## Y3Mg3PdCuGa (P-6, #174)
r2SCAN meta-GGA results
plasma frequency: 3.59 eV
rms electron group velocity at EF: 3.53 ×10⁵ m/s
ρ·λ: 15.4 ×10⁻¹⁶ Ω m²
smallest intraband plasma frequency: 2.76 eV
ħω_p (max): 4.84 eV
resistivity–mean free path product along the best axis: 8.89 ×10⁻¹⁶ Ω m²

## ScZrV2O6 (P1, #1)
r2SCAN+U results
elastic stiffness C11: 302 GPa
elastic stiffness C12: 150 GPa
elastic stiffness C13: 132 GPa
elastic stiffness C22: 293 GPa
elastic stiffness C23: 134 GPa
elastic stiffness C33: 252 GPa

## ordered Hf1.5Zr0.5CSb (P3m1, #156)
r2SCAN meta-GGA results
interband part of Im ε(ω) at a photon energy of 0.5 eV: 34
interband part of Im ε(ω) at a photon energy of 0.75 eV: 34
interband part of Im ε(ω) at a photon energy of 1 eV: 27
interband part of Im ε(ω) at a photon energy of 1.25 eV: 23
interband part of Im ε(ω) at a photon energy of 1.5 eV: 23
interband part of Im ε(ω) at a photon energy of 2 eV: 19

## Nb2Cr2C3 (C2/m, #12)
r2SCAN meta-GGA results
plasma frequency: 2.64 eV
rms electron group velocity at EF: 3.23 ×10⁵ m/s
ρ·λ: 24.6 ×10⁻¹⁶ Ω m²
smallest intraband plasma frequency: 2.49 eV
ħω_p (max): 2.71 eV
resistivity–mean free path product along the best axis: 21.6 ×10⁻¹⁶ Ω m²

## Ti3CoPt (P21/m, #11)
r2SCAN meta-GGA results
plasma frequency: 1.61 eV
rms electron group velocity at EF: 1.55 ×10⁵ m/s
ρ·λ: 32.1 ×10⁻¹⁶ Ω m²
smallest intraband plasma frequency: 1.43 eV
ħω_p (max): 1.76 eV
resistivity–mean free path product along the best axis: 27.3 ×10⁻¹⁶ Ω m²

## ordered HfGa0.5Al1.5 (R-3m, #166)
r2SCAN meta-GGA results
⟨V_Bader⟩(Hf): 17.4 Å^3
⟨V_Bader⟩(Ga): 22.4 Å^3
⟨V_Bader⟩(Al): 14.7 Å^3

## SrMgPt (P4/nmm, #129)
r2SCAN meta-GGA results
plasma frequency: 3.89 eV
rms electron group velocity at EF: 6.79 ×10⁵ m/s
ρ·λ: 23.1 ×10⁻¹⁶ Ω m²
smallest intraband plasma frequency: 2.84 eV
ħω_p (max): 4.32 eV
resistivity–mean free path product along the best axis: 19.3 ×10⁻¹⁶ Ω m²

## DyCo3B2 (P6/mmm, #191)
r2SCAN meta-GGA results
shear modulus μ: 140 GPa
tensile modulus: 344 GPa
Poisson ratio (ν): 0.23
density: 9.34 g/cm^3
bulk modulus −V(∂P/∂V): 210 GPa
elastic anisotropy (universal index): 0.08

## CaTaAs2 (R-3m, #166)
r2SCAN meta-GGA results
spectral position of the reflectivity minimum: 530 nm
reflectance at the dip minimum: 30 %

## Sc3Cu (Immm)
r2SCAN meta-GGA results
small-sphere absorption in water over the 400–700 nm range: 22 μm²/μm³
small-sphere absorption in water over the 700–1350 nm range: 7.7 μm²/μm³

## CoPaI6 (P-31m, #162)
r2SCAN+U+rVV10 results
magnitude of the spin contribution to the cobalt magnetic moment in the presence of SOC: 1.98 Bohr magnetons

## NiAuIn2 (P-3m1, #164)
r2SCAN meta-GGA results
⟨V_Bader⟩(Ni): 14.5 Å^3
⟨V_Bader⟩(Au): 24.8 Å^3
⟨V_Bader⟩(In): 19.7 Å^3